CaIrO4 [C2/c] by r2SCAN => density of states within about 0.4 eV of the Fermi energy 0.435 states/eV per atom, spin polarisation of the electronic states near the Fermi level 78.47 %, largest local spin magnetic moment μ_spin 0.480 Bohr magnetons
nickel tin antimonide Ni9Sn2Sb [#123] by PBEsol => density of states within about 0.4 eV of the Fermi energy 0.606 states/eV per atom
CoNiAgAl3 [I4/mmm] by PBEsol => density of states within about 0.4 eV of the Fermi energy 0.505 states/eV per atom, Hill-averaged shear modulus GH 58.64 GPa, E_Hill 155.3 GPa, frequency of the highest optical mode at Γ in the computed cell 359.8 cm^-1, mixing enthalpy with respect to P4/mmm Co2AgAl3 and P4/mmm Ni2AgAl3 14.76 meV/atom, ν_VRH 0.324
V-Mn-Ni compound VMnNi14 [#123], neutral interstitial B (B_i), 32 atoms/cell by PBEsol => density of states within about 0.4 eV of the Fermi energy 1.345 states/eV per atom, spin polarisation of the electronic states near the Fermi level -13.09 %, net spin magnetization integrated over the cell 11.41 Bohr magnetons, largest local spin magnetic moment μ_spin 2.708 Bohr magnetons
bcc Nb, La at a substitutional site (LaNb), 1/32 substitution by HSE12 => density of states within about 0.4 eV of the Fermi energy 1.038 states/eV per atom
YRu4P2 [P42/mnm] by r2SCAN => density of states within about 0.4 eV of the Fermi energy 0.716 states/eV per atom
Y4Sb3Te [#65] by PBEsol => density of states within about 0.4 eV of the Fermi energy 0.271 states/eV per atom
NbCo2 [Fd-3m], In substituting for Nb, 1 in 8 by r2SCAN => density of states within about 0.4 eV of the Fermi energy 1.055 states/eV per atom, spin polarisation of the electronic states near the Fermi level -12.73 %, net spin magnetization integrated over the cell 27.29 Bohr magnetons, largest local spin magnetic moment μ_spin 1.743 Bohr magnetons
calcium platinum zinc phosphide Ca2Pt7ZnP3 [#119], neutral P-site vacancy (VP) (4-fold site), 26 atoms/cell by PBEsol => density of states within about 0.4 eV of the Fermi energy 0.347 states/eV per atom
zirconium tantalum aluminum carbide ZrTaAlC [#44] by HSE12s => density of states within about 0.4 eV of the Fermi energy 0.274 states/eV per atom
Heusler LiNi2Ge [Fm-3m], Cu substituting for Ni, 1 in 16 by r2SCAN => density of states within about 0.4 eV of the Fermi energy 0.555 states/eV per atom
full-Heusler VCo2Ga, Ir-on-Co substitution (Ir_Co), 6.25% Ir-doped by r2SCAN (remark: doubtful: the average over energy may be far from the value at the Fermi level itself, and can even change the other way) => density of states within about 0.4 eV of the Fermi energy 0.354 states/eV per atom, spin polarisation of the electronic states near the Fermi level 81.27 %
Y-Ir-Pd-Al compound Y3IrPd2Al3 [#157], Pt-on-Pd substitution (PtPd), 1/6 substitution by r2SCAN => density of states within about 0.4 eV of the Fermi energy 0.647 states/eV per atom
Ba2IrRhSb2F2 [#115] by LDA => density of states within about 0.4 eV of the Fermi energy 0.484 states/eV per atom
magnesium iridium zinc silicide Mg3Ir2ZnSi2 [#156] by TM => density of states within about 0.4 eV of the Fermi energy 0.254 states/eV per atom
A15 V3Sn [Pm-3n], Ti substituting for V, 1 in 24 by MS-PBEl => density of states within about 0.4 eV of the Fermi energy 1.273 states/eV per atom
In2BiO5 [C2/c] by OFR2 (remark: doubtful: the average over energy may be far from the value at the Fermi level itself, and can even change the other way) => density of states within about 0.4 eV of the Fermi energy 0.260 states/eV per atom
PdNF [#2] by HSE06 => density of states within about 0.4 eV of the Fermi energy 0.136 states/eV per atom
Sr-Pd-Zn compound SrPd2Zn [#12], neutral antisite Pd on the Sr sublattice (PdSr) (20-fold site), 36 atoms/cell by PBEsol => density of states within about 0.4 eV of the Fermi energy 0.315 states/eV per atom
Mg2Pd4In3 [P-3m1] by PBEsol => density of states within about 0.4 eV of the Fermi energy 0.374 states/eV per atom
Ba2Mg2Au2SiGe3 [#5] by r2SCAN => density of states within about 0.4 eV of the Fermi energy 0.268 states/eV per atom, mixing enthalpy with respect to I-4m2 BaMgAuSi2 and I-4m2 BaMgAuGe2 -3.158 meV/atom
V-Ru-Zn compound VRu2Zn [#71] by r2SCAN => density of states within about 0.4 eV of the Fermi energy 0.783 states/eV per atom, Hill-averaged shear modulus GH 94.56 GPa, E_Hill 251.9 GPa, ν_VRH 0.332, longitudinal sound speed in the polycrystalline material 6.134 km/s, shear sound speed (polycrystalline) 3.078 km/s
neodymium telluride NdTe2 [#129] by r2SCAN (remark: doubtful) => density of states within about 0.4 eV of the Fermi energy 0.649 states/eV per atom
Pd-Al compound PdAl2 [#225], Sc-on-Al substitution (ScAl), 1/16 substitution by r2SCAN => density of states within about 0.4 eV of the Fermi energy 0.393 states/eV per atom
HfTiAsP [#187], Si-on-As substitution (SiAs) (next to 6 Hf), 25% Si-doped by HSE06 => density of states within about 0.4 eV of the Fermi energy 0.324 states/eV per atom
Ba4Ag2Ga [R-3m], neutral Ga vacancy, 28-atom cell by r2SCAN+SOC => density of states within about 0.4 eV of the Fermi energy 0.769 states/eV per atom
γ-CuTi-type TiAg, In-on-Ti substitution (InTi), 1/16 substitution by HSE06 => density of states within about 0.4 eV of the Fermi energy 0.329 states/eV per atom
Y2Pt5Cu5 [Pmmm], neutral H interstitial, 24-atom cell by PBEsol => density of states within about 0.4 eV of the Fermi energy 0.377 states/eV per atom
Sr-Cu compound Sr2Cu [#62] by OFR2 => density of states within about 0.4 eV of the Fermi energy 0.876 states/eV per atom
Ta3ReS6Se2 [Cm], Sb substituting for Se, 1 in 4 by HISS => density of states within about 0.4 eV of the Fermi energy 0.183 states/eV per atom
Sc-Cu compound ScCu5 [#191] by PBEsol => density of states within about 0.4 eV of the Fermi energy 0.576 states/eV per atom
Sc-Ir-Cu-Al compound Sc4IrCu2Al [#166] by HSE06 => density of states within about 0.4 eV of the Fermi energy 0.477 states/eV per atom